Computed values

Ge-for-Si substitution in the near-interface region of SiO2 on polar-oriented 4H-SiC, within the 4H-SiC layer, 1.4 Å from its C-polar (000-1) face adjoining SiO2 at interface 2, site bonded to 4 C by HISS (remark: one site in one model; shallow levels aren't counted) => charge state stable throughout the bandgap of 4H-SiC 0.00 e